DFT results

Al₂MgLi [I4/mmm]; r²SCAN; bulk modulus: 54 GPa
Zr₈O₇NS₈ [P-4m2]; r²SCAN; bulk modulus: 174 GPa
W₄O₁₁ [P2/m]; r²SCAN; bulk modulus: 133 GPa
VRbO₂ [R-3m]; r²SCAN; bulk modulus: 116 GPa